formula; space group; system; method; thermoelectric power at 300 K and a carrier density of 1e+18 cm⁻³ [uV/K]; thermoelectric power at 300 K and a carrier density of 1e+19 cm⁻³ [uV/K]; thermoelectric power at 300 K and a carrier density of 1e+20 cm⁻³ [uV/K]
Hg2NaO2I; P6_222, #180; CB electrons; HSE06 + spin-orbit coupling; -393; -204; -66